Calculated properties

wurtzite Al₀.₆₇Sc₀.₃₃N(0001) capacitor with short-circuited Pt(110) electrodes, 8 cation planes thick, ordered alloy with zigzag chains of the rarer cation, fcc Pt strained to fit the film, abrupt single-domain model, at the interface that the polarization points toward / r2SCAN+rVV10 (remark: not checked against measurements; the electrode is strained by up to 6.5%) / number of contacts per unit area between film N and electrode Pt atoms 2.4 per nm² / closest N(film)···Pt(electrode) contact 2.34 Å / average N(film)–Pt(electrode) contact distance 2.34 Å / number of contacts per unit area between film Al and electrode Pt atoms 14.5 per nm² / closest Al(film)···Pt(electrode) contact 2.53 Å / average Al(film)–Pt(electrode) contact distance 2.68 Å